Formula  Symmetry  Theory  V/N [Å³ per atom]
potassium strontium fluoride K₃SrF₅  P2₁/m  DFT (r2SCAN)  18.6